Simulation summary

Q: What does our DFT code (PBEsol) give for AlN: AlN with 2 B and 1 Si added, and 2 Al removed, in charge state +2, structure 2bcab1?
A: The E − E_start is -2.47 eV.

Q: What does rev-vdW-DF2 give for Ba2LaN2 in R-3m?
A: The interlayer sliding barrier is 0.08 meV Å⁻² and the barrier height for layer gliding (at the higher-barrier gap where there are two) is 0.08 meV Å⁻².

Q: What does DFT-PBE give for the Os3Pa(221) surface in No. 221 (a different cut)?
A: The E_surf is 2.26 J m-2.

Task: estimate the DFT code (r2SCAN) result for Ag on H-terminated Ge(110).
Answer: Φ_Bn 0.0837 eV

Q: What does r2SCAN-D4 give for Ca(aminopyrazine)[Pt(CN)4]?
A: The SO2 binding energy is 66.4 kJ mol⁻¹, the N2O binding energy is 34.9 kJ mol⁻¹, the density (calc.) is 1.52 g cm⁻³ and the diameter of the largest free sphere (D_f) is 4.1 Å.

Task: estimate the r2SCAN+rVV10 result for Na2SnCl6 in P-31m.
Answer: theoretical bandgap energy 2.93 eV

Q: What does r2SCAN+rVV10 give for Ba3OPt in No. 156?
A: The V/N is 34.2 Å³/atom.

Task: estimate the r2SCAN+rVV10 result for CuGaSi2Sr4 in No. 38.
Answer: volumetric mass density 3.90 g cm⁻³, energy relative to the most stable decomposition products 47 meV atom⁻¹, cohesive energy (E_coh) 3.49 eV atom⁻¹ and density of states at the Fermi energy 0.34 per eV per atom

Task: estimate the DFT code (PBEsol) result for Al2O3: the α-Al2O3(0001) surface with 1 O and 3 H added, structure fa7f76.
Answer: E − E_start -3.01 eV

Q: What does VASP (PBEsol with hybrid band edges) give for CuI containing 10^17.5 Li atoms/cm³, grown at 250 °C and anion richness 1 (0 = anion-poor, 1 = anion-rich)?
A: The log10 hole carrier concentration (cm-3) is 19.19, the acceptor level E_A is 0.150 eV, the log₁₀ of the concentration of compensating charges in cm⁻³ is 16.81, the base-10 logarithm of the equilibrium solubility in cm⁻³ is 21.27 and the dopant supersaturation is -0.392 eV.

Q: What does DFT-r2SCAN give for BaH3Na in No. 221?
A: The E_form is -0.47 eV atom⁻¹.

Task: estimate the DFT-r2SCAN result for PaAu2In in Fm-3m.
Answer: V/N 21.6 Å³/atom